Computed values

rev-vdW-DF2 gives Ru(0001) with adsorbed CHICO (remark: some starts fell apart, so it may be short-lived) a shortest O–Ru bond length between adsorbate and surface of 2.10 Å, a shortest C–Ru bond length between adsorbate and surface of 2.08 Å, a shortest I–Ru bond length between adsorbate and surface of 2.65 Å, an O–C bond distance in the adsorbate of 1.31 Å, an intra-adsorbate C–C bond length of 1.45 Å and a C–H bond distance in the adsorbate of 1.10 Å.
RPBE ΔSCF on r2SCAN+rVV10 geometries predicts that a surface Mo atom (bonded to O and 10 Mo, and to C and Ru of the adsorbate; 1.2 Å below the adsorbate-free surface's top heavy atom; one of 2 alike) beside reacted tricarbonyl(2,3-dimethylbutadiene)ruthenium (split into C8H10O2Ru (on Mo and O) and CO (on Mo)) on Mo(110)-(2×1)-O (θ = 1/2, 3-fold hollow sites) (adsorption density 0.89 nm⁻²) (remark: its lab check passed, but had no case like this; other products may be lower) has a Mo 3d5/2 core-level binding energy relative to EF (calibrated against one experimental peak) of 227.89 eV and a Mo 3d5/2 binding energy shift relative to the substrate peak of 0.00 eV.
r2SCAN meta-GGA gives an In atom (bonded to 6 O; 3.99 Å from the defect) at an O vacancy (charge 0; the missing O was bonded to 2 In and 2 Zn; nearest metals In at 1.4 Å, Zn at 1.8 Å, In at 2.4 Å, Zn at 2.8 Å and In at 3.8 Å) in amorphous InGaZnO4 (remark: such values missed their lab check, which had only other elements; a learned potential made the glass) a ¹¹⁵In NMR quadrupolar coupling parameter C_Q of -174 MHz and a quadrupolar asymmetry parameter ηQ of 0.89.
DFT (PBEsol) predicts that oxygen-deficient Mg-doped rutile TiO2 (1 Ti-site Mg and 1 O vacancy in 8 f.u.) (lowest-energy config. found, fully strained (101) epi film on IrO2, SG P1, ideal rutile a, b, c axes) (remark: not checked against measurements; for one orientation of the dopants; undoped rutile TiO2 comes out much too soft; includes local shifts around the defects) has an average polar shift of Ti in the a direction of 0.005 Å, a mean Ti polar displacement ⟨ub⟩ of 0.004 Å and an average c-axis polar displacement of titanium atoms of 0.095 Å.
ωB97M(2)//PBE0-D3(BJ) predicts that the gas-phase reaction GaCl2(NHEt) → GaHCl2 + HN=CHMe (remark: not checked against measurements) has a single-step enthalpy barrier at 298 K of 164.4 kJ mol⁻¹.
r2SCAN meta-GGA gives H at the coincidence boundary between Cu (111) and Ru (0001) (one impurity atom per 0.72 nm² at the lowest-energy interstitial site, commensurate at 13:12 surface unit cells, relative rotation 16.1°, Ru slab under -2.7% and -2.7% strain) (remark: not checked against measurements; an idealized interface, with no sites tried inside the Ru) an E_seg relative to an interstitial site in bulk Cu (negative if bound) of -0.34 eV.
RPBE predicts that Au2InGa2 in P63/mmc (remark: not checked against measurements) has a ρ₀λ product along a (constant mean free path approximation) of 11.0 ×10⁻¹⁶ Ω m², a (ρ₀λ)_c, constant mean free path of 15.2 ×10⁻¹⁶ Ω m² and a (ρ₀λ)_avg, average over transport directions, constant mean free path of 12.1 ×10⁻¹⁶ Ω m².
rev-vdW-DF2 gives cyclic C(CH2CH3)(Si)CHCHCHCH adsorbed on Si-terminated CoSi2(111) a shortest Si(adsorbate)–Si(surface) bond length of 2.46 Å, a shortest Si–Co bond length between adsorbate and surface of 2.50 Å, a max. C-C bond length (adsorbate) of 1.53 Å and a C–Si bond distance in the adsorbate of 1.98 Å.